First-principles data

Crystal; Symmetry; Case; Theory; Volume [Å³/atom]
BiSnCu; P6₃mc; at 1 GPa; LAK; 28
ZnMnIn₂F₆; Fm-3m; -1% equibiaxial strain in (110); r2SCAN; 14
CdAl4As4S; R3m; +0.5% biaxial strain in the (10-10) plane; PBEsol; 23
SnNbBa₂O₆; Fm-3m; -; LDA; 14
AgIn2AlF6; Fm-3m; -; LDA; 14
Mg3HgO4; P4/mmm; -; PBEsol; 11
In₅As₂PSO₂; Pmm2; -; MACE-MPA-0+D3(BJ) (machine-learned potential); 26
Hf3Al4B2; R32; -; PET-OMat-S (machine-learned potential); 15